r2SCAN+rVV10, against HSE06's band edges predicts that hydrogen at an interstitial site (H_i) in IrSbTe [#198] has a formation energy of interstitial H⁺ at the valence-band top of 0.52 eV. r²SCAN gives CaGeWO6 [#33] a bulk modulus of 152 GPa. r2SCAN+rVV10, with faces that a learned potential relaxed and DFT didn't predicts that In3GaSnSe3S [#205] has a formation energy of a 5 nm particle, from slabs that a learned potential relaxed and DFT didn't of -0.458 eV per atom. r²SCAN gives the (101) surface plane of MgRuB2 [#62] a surface energy of 1.65 J/m². r²SCAN predicts that a neutral vacancy on the zirconium sublattice (VZr) in Zr15Co13Bi15 [#44] has a change of the net moment by a vacancy of 0.00 μB. r2SCAN+rVV10 predicts that Rh5Bi8 [#2] has a magnetic moment of 0.00 μB per atom. r²SCAN predicts that the (0001) surface plane of Ni2Ga2Ge [#164] (spin-paired calculation) has a surface energy of 0.98 J/m². r²SCAN predicts that Hf3TaSn2B6 [#156] has a formation energy of -0.74 eV per atom.